Q: What does HSE06 give for oxygen vacancy in amorphous In–Zn–O (In:Zn = 5:1) (174-atom cell, configuration 3) (remark: a learned potential made the glass; not checked against measurements; corrected for the glass's own relaxation)?
A: The minimax barrier for long-range diffusion starting at the lowest-energy site, charge state +2 is 1.41 eV.

Task: estimate the HISS result for interstitial H in amorphous InGaZnO4 of low density (5.24 g/cm³) (mean over samples) (remark: a learned potential made the glass; the activation energy is too high, to judge by measurements).
Answer: minimax barrier for long-range diffusion starting at the lowest-energy site, charge state +1 1.48 eV

Task: estimate the r²SCAN result for oxygen vacancy in amorphous Ga–Zn–O (Ga:Zn = 5:1) (174-atom cell, configuration 8) (remark: a learned potential made the glass; not checked against measurements).
Answer: minimax barrier for long-range diffusion starting at the lowest-energy site, charge state +2 1.83 eV

Task: estimate the HSE06 result for an O vacancy in amorphous In-Ga-Zn oxide (In:Ga:Zn = 3:1:1) (mean over samples) (remark: a learned potential made the glass; not checked against measurements).
Answer: minimax barrier for long-range diffusion starting at the lowest-energy site, charge state +2 1.38 eV

Q: What does HSE06 give for interstitial hydrogen in amorphous indium gallium oxide (In:Ga = 1:5) (average over samples) (remark: a learned potential made the glass; the activation energy is too high, to judge by measurements)?
A: The minimax barrier for long-range diffusion starting at the lowest-energy site, charge state +1 is 1.47 eV.

Q: What does HISS give for oxygen vacancy in amorphous In–Ga–Zn–O (In:Ga:Zn = 2:1:2) (161-atom cell, configuration 6) (remark: a learned potential made the glass; not checked against measurements; the highest saddle's energy is only estimated; corrected for the glass's own relaxation)?
A: The minimax barrier for long-range diffusion starting at the lowest-energy site, charge state +2 is 1.70 eV.

Q: What does HSE06 (relaxed in HSE06) give for oxygen vacancy in amorphous In–Ga–Zn–O (In:Ga:Zn = 2:3:1) (174-atom cell, configuration 1) (remark: a learned potential made the glass; not checked against measurements)?
A: The minimax barrier for long-range diffusion starting at the lowest-energy site, charge state +2 is 1.69 eV.

Q: What does HISS give for interstitial hydrogen in amorphous gallium zinc oxide (Ga:Zn = 2:1) (168-atom cell, configuration 4) (remark: a learned potential made the glass; the activation energy is too high, to judge by measurements)?
A: The minimax barrier for long-range diffusion starting at the lowest-energy site, charge state +1 is 1.73 eV.

Task: estimate the HSE06 result for interstitial hydrogen in amorphous indium zinc oxide (In:Zn = 1:1) (average over samples) (remark: a learned potential made the glass; the activation energy is too high, to judge by measurements).
Answer: minimax barrier for long-range diffusion starting at the lowest-energy site, charge state +1 1.25 eV

Task: estimate the HSE06 result for H interstitial in 2:1:3 (In:Ga:Zn) amorphous In-Ga-Zn oxide (162-atom cell, configuration 7) (remark: a learned potential made the glass; the activation energy is too high, to judge by measurements).
Answer: minimax barrier for long-range diffusion starting at the lowest-energy site, charge state +1 1.21 eV

Q: What does r²SCAN give for oxygen vacancy in amorphous In–Zn–O (In:Zn = 2:1) (168-atom cell, configuration 2) (remark: a learned potential made the glass; not checked against measurements; the highest saddle's energy is only estimated)?
A: The minimax barrier for long-range diffusion starting at the lowest-energy site, charge state +2 is 1.08 eV.

Task: estimate the HISS result for interstitial hydrogen in amorphous indium gallium oxide (In:Ga = 2:1) (average over samples) (remark: a learned potential made the glass; the activation energy is too high, to judge by measurements).
Answer: minimax barrier for long-range diffusion starting at the lowest-energy site, charge state +1 1.44 eV